Simulation summary

[HSE06 hybrid DFT] Ti3Se4 (space group P63/m), W substituting for Ti, 1 in 12 (remark: doubtful: it includes the strain energy of another functional's geometry): substitution energy = 2.69 eV
[r2SCAN meta-GGA] trigonal NbS (space group P3m1, #156), gadolinium on the niobium site, site fraction 1/18 (remark: doubtful: it includes the strain energy of another functional's geometry): substitution energy = -1.13 eV
[DFT (PBEsol)] tetragonal ZrCuGe2 (space group P4/nmm, #129), palladium on the copper site, site fraction 1/8: substitution energy = -0.36 eV
[PET-OMat-S (machine-learned potential)] trigonal Fe2Si (space group P-3m1, #164), bismuth on the silicon site, site fraction 1/12: substitution energy = 4.52 eV
[MACE-MPA-0 (machine-learned potential)] Mg3Ir2Cu (space group C2/m), Au substituting for Ir, 1 in 8: substitution energy = -0.59 eV
[DFT (PBEsol)] In4P2AsSb (space group Pmm2), Bi substituting for P (site 3 of 3), 1 in 8: substitution energy = 0.59 eV
[DFT (PBEsol)] D019 WIr3, platinum on the tungsten site, site fraction 1/6: substitution energy = 2.04 eV
[HSE06 hybrid DFT] hexagonal BaHf3N4 (space group P6_3/mmc, #194), zirconium on the hafnium site (site 2 of 2), site fraction 1/18: substitution energy = -0.04 eV
[HSE06 hybrid DFT] bixbyite In2O3, calcium on the indium site (site 1 of 2), site fraction 1/16 (remark: doubtful: it includes the strain energy of another functional's geometry): substitution energy = 0.01 eV
[HSE06 hybrid DFT] tetragonal NbRu3 (space group I4/mmm, #139), iridium on the ruthenium site (site 2 of 2), site fraction 1/24: substitution energy = -0.91 eV
[vdW-DF2] InVO4-I, niobium on the indium site (site 2 of 2), site fraction 1/4 (remark: doubtful: it includes the strain energy of another functional's geometry): substitution energy = -2.85 eV
[HSE06 hybrid DFT] SrPd2GeP (space group I4mm), Pt substituting for Pd, 1 in 10: substitution energy = 0.01 eV
[r2SCAN meta-GGA] MgLaSn (space group P63/mmc), Al substituting for Sn, 1 in 12: substitution energy = 1.26 eV
[DFT (PBEsol)] monoclinic BaSiP2O8 (space group C2/m, #12), germanium on the silicon site, site fraction 1/4: substitution energy = 3.25 eV
[MACE-MPA-0+D3(BJ) (machine-learned potential)] Bi3TeS2 (space group P-3m1), C substituting for S (6-fold site), 1 in 12: substitution energy = 4.49 eV
[HSE06 hybrid DFT] Rb2AcLaS4 (space group P2/m), I substituting for S (next to 2 Ac, 1 La and 3 Rb), 1 in 16 (remark: doubtful: it includes the strain energy of another functional's geometry): substitution energy = 2.00 eV